Computed values

1. Ca8Mn6Ti2O23 (space group Pmm2): r²SCAN+U μ0M 0.023 T, spin polarization at the Fermi level -8 %